DFT results

tetragonal Al3SrB [#99] was studied in r2SCAN meta-GGA, where its heat of formation equals -0.30 eV atom⁻¹. Within r2SCAN+rVV10, orthorhombic AlO4N [#61] is found to have a heat of formation of -1.52 eV atom⁻¹. Within HSE06 hybrid DFT, tetragonal Ti4YLa4N10 [#139] is found to have a heat of formation of -1.58 eV atom⁻¹. Within r2SCAN meta-GGA, monoclinic ordered Hg0.5Zn0.5Se [#15] is found to have a heat of formation of -0.49 eV atom⁻¹. Within r2SCAN+rVV10, monoclinic Bi2Ag4Mg [#12] is found to have a heat of formation of -0.04 eV atom⁻¹. Within r2SCAN meta-GGA, monoclinic FeCoSr4N4 [#11] is found to have a heat of formation of -0.71 eV atom⁻¹. Within r2SCAN+U, NiV2O5 [C2/c] is found to have a heat of formation of -2.17 eV atom⁻¹. triclinic MoRuAu2O6 [#1] was studied in r2SCAN meta-GGA, where its heat of formation equals -1.15 eV atom⁻¹. Within r2SCAN meta-GGA, cubic Sr4O3 [#221] is found to have a heat of formation of -2.43 eV atom⁻¹. Within r2SCAN meta-GGA, monoclinic AlBe2Ge2N5 [#4] is found to have a heat of formation of -0.93 eV atom⁻¹. Within r2SCAN meta-GGA, tetragonal CsClO4 [#141] is found to have a heat of formation of -0.75 eV atom⁻¹. Experimentally, CsClO4 (Pnma) has a formation enthalpy of -434.7 kJ/mol, or -0.7509 eV/atom (298 K). Within r2SCAN+rVV10, SnIrTeSe6 [P2/m] is found to have a heat of formation of -0.29 eV atom⁻¹.